A surface Hf atom (bonded to 6 O, and to F of the adsorbate; 1.6 Å below the adsorbate-free surface's top heavy atom; one of 2 alike) beside intact adsorbed ClF3 on hydroxylated m-HfO2(-111) with terminal and bridging OH coverages of 2.3 and 2.3 nm⁻² (coverage = 0.76/nm2) was studied in HSE06 ΔSCF on r2SCAN+rVV10 geometries (remark: its lab check passed, but had no case like this; partly dissociated, with a bond stretched by over 18%; its calibration, in a metal, may not carry over; at best metastable, as a reacted form is lower; less sure for a transition metal in a compound), where its core-level Hf 4f7/2 binding energy (from the vacuum level of the adsorbate-free surface, calibrated to one measured line) equals 21.55 eV.
Within r2SCAN-D4//ωB97X-D3(BJ), the Al⁺ + SiH3 + 2e⁻ product channel in the electron ionization of gas-phase Al(SiH3) (remark: not checked against measurements) is found to have a thermochemical threshold energy at 0 K of 8.37 eV.